Calculated properties

SiGeO4 (I4_1md)
functional: RPBE
remark: doubtful: it includes the strain energy of another functional's geometry
mixing enthalpy with respect to P42/mnm GeO2 and P42/mnm SiO2: 33.33 meV atom⁻¹